We ran DFT-PBE on CdMnSeTe in P3m1 (on the lattice of CdZnSeTe) and found that its magnetization M is 1.2 μB/atom. When ZnFe3Na4As4 in Pmm2, no. 25 is calculated with WC, the magnetization M is 0.6 μB/atom. We ran DFT-PBE on NbNi3Li2O8 in P6_3mc, no. 186 (under biaxial strain of -4.5% in the (0001) plane) and found that its magnetization M is 0.2 μB/atom. When Al2Fe2ScO7 in C2/c, no. 15 is calculated with PBE+U, the magnetization M is 0.8 μB/atom.